Simulation summary

Fe3GeAs2 in P-62m was studied in r2SCAN meta-GGA, where its maximum local moment m$_{max}$ equals 2.50 μB, its magnetization equals 0.30 T, its abs(P(E$_F$)) equals 21 % and its min(E$_{non}$-FM) − E$_{FM}$ equals -104 meV per magnetic atom.

CoV$_2$S$_4$ in No. 12 was studied in r2SCAN meta-GGA, where its maximum local moment m$_{max}$ equals 2.25 μB, its magnetization equals 0.10 T, its abs(P(E$_F$)) equals 100 % and its min(E$_{non}$-FM) − E$_{FM}$ equals -49 meV per magnetic atom.